Simulation summary

Ba3MnSb2O9 (C2/c); r2SCAN+U; density ρ: 6.41 g/cm³; energy relative to competing phases: -29 meV per atom
Ca4Bi2O (I4/mmm); r2SCAN's bands fitted to HSE06's (with spin-orbit coupling); bandgap of the input band structure (HSE06 with SOC): 0.90 eV